Simulation summary

Cu2MgSiS4 (Pmn21) was studied in r²SCAN, where its ∂P_a/∂T at constant strain at 300 K equals 2.2 MPa/K, its b-axis thermal pressure coefficient at 300 K equals 2.4 MPa/K and its thermal pressure coefficient along the c axis at 300 K equals 2.1 MPa/K.